GGA-PBEsol run on β-silicon nitride, As in an interstitial position, net charge: +2, unpaired electrons: 1 finished: distance from As to N (the 6 nearest N) = 2.47 Å